{"formula": "hydroxylated m-HfO2(001) at a bridging OH coverage of 7.6 nm⁻²", "case": "surface Hf atom (bonded to 7 O; 1.5 Å below the surface's top heavy atom; one of 4 alike)", "xc": "r2SCAN on r2SCAN+rVV10 geometries", "Bader charge of Hf (ground state) [e]": 2.65, "Bader charge of Hf (with the core hole, counting its charge) [e]": 2.79}